Calculated properties

Task: estimate the DFT (PBEsol) result for Pca2₁ HfO₂:N (3.12% anion-site substitution, 1.56% of O sites vacant for charge compensation) ((111) film at -2% biaxial strain, Hf32O61N2 cell, lowest unconstrained path found for polarization reversal in 32 formula units) (remark: not checked against measurements).
Answer: switching barrier Eb 39.4 meV per formula unit

Q: What does DFT-LDA give for layered hexagonal (held flat) Al0.67Sc0.33N with Si on 2.08% of the cation sites and C on 2.08% of the anion sites (stress-free, one quasi-random Al31Sc16SiCN47 cell) (remark: not checked against measurements)?
A: The a-axis lattice parameter is 3.402 Å and the unit-cell parameter c is 4.245 Å.

Task: estimate the DFT (r2SCAN) result for vacancy-mediated Si diffusion in HfC (Fm3̄m) (occupying the C lattice site, associated with a missing C atom).
Answer: Bader charge on Si at the saddle point -0.33 e, Si magnetic moment at the saddle point 0 μ_B, saddle-point relaxation volume 19.3 Å^3 and minimum Si-C distance at the transition state 1.83 Å

Task: estimate the rev-vdW-DF2 result for the reaction Al(N(CH3)2)(CH3)2* → Al(CH3)2* + N(CH3)2* on Al-terminated D023-ZrAl3(110) (remark: this method puts whole depositions too far uphill).
Answer: ΔEr (each adsorbed species calculated separately) -0.07 eV

Q: What does hybrid DFT (HSE06) give for a regular Si-Si bond with an added F atom near the Si₄O₅N₂/Si(001) interface (d_int = 0.1 Å (in a-Si₄O₅N₂, from interface #2)) (remark: one site in one model)?
A: The total spin magnetic moment (q = +1) is 0.00 μ_B, the shortest bond distance from the F atom, to a neighbouring Si, charge state +1 is 1.568 Å and the IAO atomic charge of F for the defect in charge state +1 is -0.53 e.

Q: What does rev-vdW-DF2 give for atomic F adsorbed on Al-terminated Al3Ta(110) precovered with 8.6 F per nm² (1.4 nm² cell) (remark: this method missed its lab check on clean surfaces; the surface itself rearranges)?
A: The energy of adsorption (negative = exothermic) is -5.65 eV and the coverage-induced change in adsorption energy from the clean surface (positive if weaker) is -0.07 eV.

Task: estimate the r²SCAN+rVV10 result for a shorted Hf₀.₅Zr₀.₅O₂-based FeCAP (Pca21 phase, (111) orientation) with Ir(111) electrodes (film thickness 10 cation planes, chemically ordered alloy, face-centered cubic iridium strained in-plane to match the film, atomically sharp interfaces, single-domain state, P measured from cubic fluorite) (remark: not checked against measurements).
Answer: film-center-to-bulk ratio of out-of-plane polarization 103 %

Q: What does hybrid DFT (HSE06) give for a Pt dopant on a Mg site (Pt_Mg) in rocksalt MgO (charge +1, spin 1/2, about D4h symmetry, nucleus: O with 5 Mg at 2.02 to 2.11 Å and 1 Pt at 2.26 Å, 2.26 Å from the atom with the most spin, mean of 2 alike)?
A: The ¹⁷O isotropic hyperfine coupling constant is -99.4 MHz, the ¹⁷O dipolar hyperfine coupling T (A∥ = a_iso + 2T) is -26.9 MHz, the ¹⁷O quadrupole coupling constant is -2.91 MHz, the asymmetry parameter η is 0.00, the Voronoi atomic spin population ρ is 0.160 electrons and the s-orbital spin population in the atom's PAW sphere is 0.012 electrons.

Q: What does hybrid DFT (HSE06) give for Ga on Al's site next to Si on Al's site in α-Al2O3 (R-3c) (charge 0, spin 1/2, about C3 symmetry, nucleus: O with 3 Al at 1.81 to 1.91 Å and 1 Ga at 1.96 Å, 1.96 Å from the atom with the most spin, mean of 3 alike) (remark: this charge is never the stable one)?
A: The principal component of A(¹⁷O) with the smallest absolute value is -151 MHz, the ¹⁷O principal hyperfine coupling constant (middle by magnitude) is -151 MHz, the principal component of A(¹⁷O) with the largest absolute value is -204 MHz and the core-polarization contribution to the ¹⁷O isotropic hyperfine coupling constant is 11.6 MHz.

Q: What does r²SCAN+rVV10 give for the reaction Si-H + HCl → Si-Cl + H2 of one molecule with one Si-H bond in Si-rich hydrogenated amorphous silicon nitride (a-SiN:H, 13 at.% H, Si₅₂N₅₆H₁₆ supercell) (at one 1.5 Å bond picked for a low transition state and for a low product, with the attacked Si bonded to 1 H, 2 N and 1 Si, and the leaving H to 1 Si, before the molecule comes) (remark: the glass is a bond-switching model)?
A: The net charge on the attacked Si by Bader partitioning is 2.15 e and the Bader charge of the leaving hydrogen is -0.66 e.

Q: What does rev-vdW-DF2 + harmonic transition-state theory give for O migration toward the Sc-terminated (010) face of ScSi from below (axes c < a < b, the most weakly bound atom of an adsorbed layer of 5.2 O atoms/nm² (3 per cell), with the others left on the surface, from its most stable site up to 2.15 Å deep to that on the surface) (remark: not checked against measurements)?
A: The log₁₀ rate constant (s⁻¹) at 200 °C is 7.3, the log₁₀ rate constant (s⁻¹) at 300 °C is 8.4 and the log₁₀ rate constant (s⁻¹) at 400 °C is 9.1.

Task: estimate the r²SCAN+rVV10 result for the reaction O-H* + O-Sn(iPr)(NMe2)2* → (O)2Sn(iPr)(NMe2)* + HNMe2 (later ligand exchange; following O-H* + Sn(iPr)(NMe2)3 → O-Sn(iPr)(NMe2)2* + HNMe2; the grafted Sn is bonded to one O of the surface) on a-SiO₂ (4.1 OH/nm²) (1.45 nm² surface cell) (remark: may be largely strain; one patch of a glass that a learned potential made).
Answer: zero-point correction to the reaction energy to the separated products -0.02 eV

Q: What does BEEF-vdW on rev-vdW-DF2 geometries give for an ordered monolayer of the carboxylic acid C12H25NO2 (R-COOH → RCOO* + H*, R = 11-aminoundecyl, H* on a surface anion) on bare Cu2O(111) (remark: not checked against measurements; a non-stoichiometric surface may be more stable; a small difference, which magnifies errors; at one density or more, not every molecule is bonded to the surface; at one density or more, protons moved, so the layer isn't quite the equation's product; at one density or more, includes a rearrangement of the surface)?
A: The differential reaction energy per molecule from 3.23 to 4.84 molecules/nm² (negative = favorable) is -1.2 eV.

Task: estimate the optB86b-vdW result for a parallel heterobilayer of MgCl₂ on GaS with AbbA BcA stacking (stacking sequence read from the bottom up, capital letters denote anions, lattice-matched by strain) (remark: not checked against measurements).
Answer: calculated Eg 2.47 eV

Task: estimate the DFT (r2SCAN) result for a Cd dopant on a N site (Cd_N) in TaTiN₂ (I4₁/amd) (alloy with an ordered atomic arrangement) (remark: not checked against measurements).
Answer: defect formation energy of dissolved Cd, chemical potentials set by bulk Cd and N₂ 9.94 eV

Q: What does hybrid DFT (HSE06) give for a C–C defect pair (C_O–C_O) in o-HfO₂ (Pca2₁) (charge -1, spin 1/2, on the O site with 4 Hf at a mean 2.18 Å and the O site with 4 Hf at a mean 2.18 Å, about C1 symmetry, nucleus: C with 1 C at 1.48 Å and 4 Hf at 2.18 to 2.52 Å, part of the defect and with the most spin) (remark: the electron may be partly the host's own)?
A: The isotropic ¹³C hyperfine coupling constant is 26.8 MHz, the anisotropic ¹³C HFC A_aniso (A∥ = A_iso + 2A_aniso) is 37.2 MHz, the Voronoi atomic spin population ρ is 0.406 electrons, the s-orbital spin population in the atom's PAW sphere is 0.011 electrons and the Np↑ − Np↓ in the atom's PAW sphere is 0.198 electrons.